{"compound": "Cd2Hg2S3Se", "space_group": "No. 6", "method": "HSE06", "length of lattice vector a [Å]": 5.975, "b-axis lattice constant [Å]": 4.226, "unit-cell parameter c [Å]": 8.442, "ρ_calc [g/cm3]": 6.240, "mean nearest-neighbour distance [Å]": 2.572, "cell angle beta (conventional cell) [deg]": 90.02}